RuGe2 in C2/m by SG4 -> V/N 15.2 Å³ per atom
N₅Sn₂Ti₃ in C2/m by optPBE-vdW -> average DOS within approximately ±0.2 eV of the Fermi level 0.483 states/eV per atom
CoMn₄Ta₅ in P4/mmm by DFT (PBEsol) -> E_f -0.24 eV per atom
Ag₃Ba₂Sn₄Zn in P4̄m2 by r2SCAN meta-GGA -> E_f -0.43 eV per atom
AgGaHg₂Te₄ in I4̄2m by r2SCAN meta-GGA -> unit-cell edge length a 6.461 Å, lattice parameter c 12.67 Å, density 6.840 g/cc, average distance from each atom to its closest neighbor 2.715 Å, shortest Ag nearest-neighbour distance 2.796 Å, longest center-to-vertex distance in the Ag coordination polyhedron 2.796 Å
Ba₃Mg₄Sb₆Zn₂ in P31m by DFT (PBEsol) -> me* 0.12 mₑ
CaCdO₇V₂ in C2 by HSE06 hybrid DFT -> calculated electronic band gap 4.61 eV
LiNbIrAl in P-42m, +1.6% biaxial strain in the (100) plane, other dimensions held by PET-MAD-S 1.6 (machine-learned potential) -> energy difference ΔE with respect to the unstrained lattice 7.257 meV per atom, direction-averaged in-plane stress σip (positive for tension) 4.771 GPa
CaF₆Mn in C2/m by HSE06 hybrid DFT -> V/N 15.9 Å³ per atom
Al₃CoCu₃ in R3m by r2SCAN meta-GGA -> V/N 12.7 Å³ per atom
BPt₄U in P6/mmm, +1.5% (112̄0) biaxial strain, out-of-plane dimension fixed by HISS -> calculated electronic band gap 0.00 eV
Zr12ScAl5N6 in P-62m by PET-OMat-S (machine-learned potential) (remark: without LO-TO splitting) -> highest Γ-point phonon frequency 510 cm^-1
CaORh in P4₂/mmc by SevenNet-l3i5 (machine-learned potential) -> lowest zone-center optical phonon frequency (negative if imaginary) -209.4 cm^-1
AuSnZr in Pnma by PET-OMAD-S (machine-learned potential) -> V/N 20.1 Å³ per atom
Bi₂CaO₆Ti in P6̄m2 by r2SCAN meta-GGA -> V/N 15.1 Å³ per atom
Pb₃Te₇Zn₄ in Cm by HSE06 hybrid DFT -> E_f -0.42 eV per atom
BaMnWO6 in P312 by LAK -> total magnetic moment per atom 0.33 μB per atom
corundum-type Mg₄O₉Ta₂ in P3̄c1, biaxial ε∥ = +1.5%, (0001) plane by MACE-MPA-0 (machine-learned potential) -> energy difference ΔE with respect to the unstrained lattice 4.979 meV per atom, direction-averaged in-plane stress σip (positive for tension) 4.662 GPa
CoCuS₄Sn in Imma by PET-OMat-S (machine-learned potential) -> E_f -0.38 eV per atom
Mo3PtB4 in Pmmm, +0.5% uniaxial strain along [100] by DFT (PBEsol) -> V/N 10.3 Å³ per atom
Te₃Ti₂ in R3̄, biaxial ε∥ = +3%, (101̄0) plane by r2SCAN meta-GGA -> average DOS within approximately ±0.2 eV of the Fermi level 0.748 states/eV per atom, energy difference ΔE with respect to the unstrained lattice 14.82 meV per atom, direction-averaged in-plane stress σip (positive for tension) 2.944 GPa
Au5CoCu4Bi2 in Cm by DFT-LDA (remark: not the ground state) -> calculated electronic band gap 0.00 eV
Mo₂NbW₈ in C2/m, at p = 6 GPa by r2SCAN meta-GGA -> V/N 15.8 Å³ per atom
BaPt₂Sb₂ in I4/mmm by HSE06 hybrid DFT (remark: doubtful: it includes the strain energy of another functional's geometry) -> E_f -0.87 eV per atom